Computed values

| crystal | system | method | remark | result |
|---|---|---|---|---|
| atomic zinc adsorbed as a layer on Cu(111) | supercell area of 0.9 nm² | optB88-vdW//rev-vdW-DF2 | not checked against measurements | average adsorption energy per adsorbate at a coverage of 1.1 nm⁻² (negative if bound) -1.08 eV; average adsorption energy per adsorbate at a coverage of 17.7 nm⁻² (negative if bound) -1.37 eV |
| CH3 adsorbed on IrSi(011) with Si termination (axes b < a < c) | supercell area of 1.57 nm² | r2SCAN+rVV10//rev-vdW-DF2 | not checked against measurements; a forced packing, past saturation | average adsorption energy per adsorbate at a coverage of 11.4 nm⁻² (negative if bound) -1.77 eV; average adsorption energy per adsorbate at a coverage of 12.1 nm⁻² (negative if bound) -1.63 eV |
| PF3 adlayer on Al-terminated RuAl(100) | supercell area of 1.07 nm² | r2SCAN+rVV10//rev-vdW-DF2 | not checked against measurements | average adsorption energy per adsorbate at a coverage of 0.9 nm⁻² (negative if bound) -1.65 eV; average adsorption energy per adsorbate at a coverage of 1.9 nm⁻² (negative if bound) -1.59 eV; average adsorption energy per adsorbate at a coverage of 2.8 nm⁻² (negative if bound) -1.47 eV |
| an adlayer of CO on Si-terminated MnP-type RhSi(011) (axes b < a < c) | 1.58 nm² cell | RPBE//rev-vdW-DF2 | not checked against measurements; lies above a mixture of thinner and denser layers in rev-vdW-DF2 | average adsorption energy per adsorbate at a coverage of 7.6 nm⁻² (negative if bound) -0.61 eV |